Computed values

SnGe$_3$S$_4$Se$_4$ (space group P222, No. 16) by MN15-L → calculated E$_{gap}$ 1.80 eV